Simulation summary

Q: What does r2SCAN+rVV10 give for a surface Hf atom (bonded to 5 O, and to Cl of the adsorbate; 0.9 Å below the adsorbate-free surface's top heavy atom; one of 2 alike) beside the adsorbed product of the step HfCl3* → HfCl2* + Cl* (earlier: HfCl4 dissociates at its bond to Cl) on pristine (-111) facet of m-HfO2 (θ = 0.76 nm⁻²) (remark: the product may have lower forms)?
A: The shortest Hf–O bond is 2.04 Å, the max. Hf-O bond distance is 2.25 Å and the Hf–Cl bond length to the adsorbate is 2.38 Å.